Computed values

| formula | space group | case | functional | remark | result |
|---|---|---|---|---|---|
| SiC | P63mc | C-site S at the C-core 90° partial (Shockley type, basal plane), 4H polytype, Burgers vector 1/3⟨1-100⟩, line along ⟨11-20⟩, glide plane (0001), core structure: glide set, with the single-period reconstruction, one defect per 12.3 Å of line | HSE06 on r2SCAN geometries | the same calculation in r2SCAN missed its lab check in Si; the clean core has a lower form, which was corrected for | E_b to the dislocation (E_b > 0 attractive), E_F − E_VBM = 0.51 eV 0.87 eV; E_b to the dislocation (E_b > 0 attractive), E_F − E_VBM = 2.61 eV 3.27 eV |
| Si | Fd-3m | Ag interstitial at the perfect screw dislocation, Burgers vector 1/2⟨110⟩, line along ⟨110⟩, core structure: glide set, reconstructed with a double period, one defect per 15.4 Å of line | HSE06 on r2SCAN geometries | the same calculation in r2SCAN missed its lab check; the clean core has a lower form, which was corrected for | E_b to the dislocation (q = +1, E_b > 0 attractive) 1.44 eV |
| GaSb | F-43m | Te_Sb substitutional defect at a 90° Shockley partial with Ga core, Burgers vector 1/6⟨112⟩, line along ⟨110⟩, glide plane (111), core structure: glide set, with the double-period reconstruction, one defect per 17.3 Å of line | HSE06 on r2SCAN geometries | the same calculation in r2SCAN missed its lab check in Si; includes the potential of a charged line, which depends on the cell; an electronic state is unsure | E_b to the dislocation (E_b > 0 attractive), E_F − E_VBM = 0.1 eV 0.47 eV; E_b to the dislocation (E_b > 0 attractive), E_F − E_VBM = 0.68 eV 0.47 eV |
| InP | F-43m | fluorine interstitial at the P-core 30-degree Shockley partial, Burgers vector 1/6⟨112⟩, line along ⟨110⟩, glide plane (111), core structure: glide set, with its core atoms paired along the line, one defect per 16.7 Å of line | HSE06 on r2SCAN geometries | the same calculation in r2SCAN missed its lab check in Si; includes the potential of a charged line, which depends on the cell | E_b to the dislocation (E_b > 0 attractive), E_F − E_VBM = 0.55 eV 0.80 eV; E_b to the dislocation (E_b > 0 attractive), E_F − E_VBM = 1.29 eV 0.80 eV |
| GaN | P63mc | vacancy on the N sublattice at a threading edge dislocation (Burgers vector a), Burgers vector 1/3⟨11-20⟩, line along [0001], glide plane (1-100), core structure: 8 ring, one defect per 10.4 Å of line | DFT-r2SCAN | this method missed its lab check in Si; the core shifts or is rebuilt, so it depends on the defects' spacing; may include the metastable core's own relaxation | E_b to the dislocation (q = +1, E_b > 0 attractive) 2.93 eV |
| Ge | Fd-3m | Au_Ge at a Lomer edge dislocation, Burgers vector 1/2⟨110⟩, line along ⟨110⟩, glide plane (001), core structure: 5/7 ring, one defect per 16.1 Å of line | DFT-r2SCAN | this method missed its lab check in Si; may be much too strong, as the cell's other dislocations add to the shear; the clean dislocation would itself be charged; the crystal between the cell's cores is strongly sheared | binding energy of the defect to the dislocation, positive for attraction, Fermi level 12% of the way from VBM to CBM, charge state -1 at the core vs +1 in the bulk 0.91 eV |
| GaAs | F-43m | Ni_i at the As-terminated core of the Lomer dislocation, Burgers vector 1/2⟨110⟩, line along ⟨110⟩, glide plane (001), core structure: 5/7 ring, one defect per 16.0 Å of line | dielectric-dependent r2SCAN hybrid on r2SCAN geometries | the same calculation in r2SCAN missed its lab check in Si; the crystal between the cell's cores is strongly sheared | E_b to the dislocation (q = 0, E_b > 0 attractive) 0.64 eV |
| AlP | F-43m | substitutional Si on the P site at the P-core 30° Shockley partial, Burgers vector 1/6⟨112⟩, line along ⟨110⟩, glide plane (111), core structure: glide set, with its core atoms paired along the line, one defect per 15.5 Å of line | HSE06 on r2SCAN geometries | the same calculation in r2SCAN missed its lab check in Si; includes the potential of a charged line, which depends on the cell | E_b to the dislocation (E_b > 0 attractive), E_F − E_VBM = 1.08 eV 1.13 eV; E_b to the dislocation (E_b > 0 attractive), E_F − E_VBM = 1.72 eV 1.13 eV |
| Al | Fm-3m | Rh on Al's site at the 1/2⟨110⟩ 60° dislocation, Burgers vector 1/2⟨110⟩, line along ⟨110⟩, glide plane (111), one defect per 8.5 Å of line | RPBE on PBEsol geometries | the same calculation in r2SCAN missed its lab check | defect–dislocation binding energy, positive for attraction 0.25 eV |
| Pt | Fm-3m | N_i at the 1/2⟨110⟩ 60° dislocation, b = 1/2⟨110⟩, ξ ∥ ⟨110⟩, (111) glide plane, defect repeated periodically every 8.3 Å along the line | r2SCAN on PBEsol geometries | this method missed its lab check in other metals | defect–dislocation binding energy, positive for attraction 0.78 eV |
| AlAs | F-43m | In on Al's site at the Al core of the 30° Shockley partial, Burgers vector 1/6⟨112⟩, line along ⟨110⟩, glide plane (111), core structure: glide set, with its core atoms paired along the line, one defect per 16.1 Å of line | dielectric-dependent r2SCAN hybrid on r2SCAN geometries | the same calculation in r2SCAN missed its lab check in Si | E_b to the dislocation (q = 0, E_b > 0 attractive) 0.20 eV |
| GaP | F-43m | indium on the gallium site at the undissociated screw dislocation, Burgers vector 1/2⟨110⟩, line along ⟨110⟩, core structure: glide set, reconstructed with a double period, one defect per 15.4 Å of line | dielectric-dependent r2SCAN hybrid on r2SCAN geometries | the same calculation in r2SCAN missed its lab check in Si | E_b to the dislocation (q = 0, E_b > 0 attractive) 0.33 eV |
| ZnSe | F-43m | substitutional Na on the Zn site at the Zn-core 30° Shockley partial, Burgers vector 1/6⟨112⟩, line along ⟨110⟩, glide plane (111), core structure: glide set, unreconstructed, one defect per 16.0 Å of line | DFT-r2SCAN | this method missed its lab check in Si; includes the potential of a charged line, which depends on the cell | E_b to the dislocation (q = -1, E_b > 0 attractive) 0.93 eV |
| C | Fd-3m | Sn_C at a Lomer edge dislocation, Burgers vector 1/2⟨110⟩, line along ⟨110⟩, glide plane (001), core structure: 5/7 ring, one defect per 10.1 Å of line | HSE06 on r2SCAN geometries | the same calculation in r2SCAN missed its lab check in Si; the crystal between the cell's cores is strongly sheared | E_b to the dislocation (E_b > 0 attractive), E_F − E_VBM = 0.03 eV 8.79 eV; E_b to the dislocation (E_b > 0 attractive), E_F − E_VBM = 4.49 eV 8.79 eV |
| BN | F-43m | Mg interstitial at the perfect screw dislocation, b = 1/2⟨110⟩, u = ⟨110⟩, minimum-energy core found, linear defect density of one per 10.2 Å | HSE06 on r2SCAN geometries | the same calculation in r2SCAN missed its lab check in Si | E_b to the dislocation (E_b > 0 attractive), E_F at midgap, q_core = 0, q_bulk = +2 7.60 eV; E_b to the dislocation (q = +2, E_b > 0 attractive) 5.78 eV; E_b to the dislocation (q = 0, E_b > 0 attractive) 7.61 eV; E_b to the dislocation (q = -2, E_b > 0 attractive) 9.75 eV |
| ZnS | F-43m | Li_Zn substitutional defect at a 30° Shockley partial with S core, Burgers vector 1/6⟨112⟩, line along ⟨110⟩, glide plane (111), core structure: glide set, unreconstructed, one defect per 15.2 Å of line | DFT-r2SCAN | this method missed its lab check in Si; the clean core has a lower form, which was corrected for; includes the potential of a charged line, which depends on the cell | E_b to the dislocation (q = -1, E_b > 0 attractive) -0.17 eV |